Computed values

We ran r2SCAN+rVV10 on the reaction Si-O + HF → Si-F + H-O of one molecule with one Si-O bond in low-k organosilicate glass (SiCOH) with a 2:3 CH3:Si ratio (Si27C18O45H54 supercell) (at one 1.64 Å bond picked for a low product, with the attacked Si bonded to 3 O and 1 C, and the leaving O to 2 Si at an angle of 134° to the bond, at the transition state) (remark: the glass is a bond-switching model) and found that its q_Bader(attacked Si) is 3.14 e, its QTAIM charge of the leaving O atom is -1.57 e, its QTAIM charge of the molecule's F atom is -0.81 e and its net Bader charge on the transferring H is 0.69 e.
We ran r2SCAN+rVV10 on the reaction Si-N + H2 → Si-H + H-N of one molecule with one Si-N bond in non-crystalline SiCN hydrogenated to 39 at.% H (cell formula Si36N22C28H54) (at one 1.78 Å bond picked as typical, with the attacked Si bonded to 3 N and 1 C, and the leaving N to 3 Si at angles of 120° and 125° to the bond, with the molecule beside it, before it reacts) (remark: the glass is a bond-switching model) and found that its q_Bader(attacked Si) is 3.02 e, its QTAIM charge of the leaving N atom is -2.29 e, its Bader charge q of the attacking H from the incoming molecule is -0.04 e and its net Bader charge on the transferring H is 0.03 e.
When the reaction Si-H + H2O → Si-OH + H2 of one molecule with one Si-H bond in a-SiC:H with 42 at.% H (modeled as Si40C44H60) (at one 1.48 Å bond picked as typical, with the attacked Si bonded to H at 1.48, C at 1.87, C at 1.89 and C at 1.90 Å, and the leaving H to 1 Si, at the transition state) is calculated with r2SCAN+rVV10 (remark: the glass is a bond-switching model; other bonds change too), the q_Bader(attacked Si) is 2.72 e, the QTAIM charge of the leaving H atom is -0.65 e, the QTAIM charge of the molecule's O atom is -1.37 e and the net Bader charge on the transferring H is 0.64 e.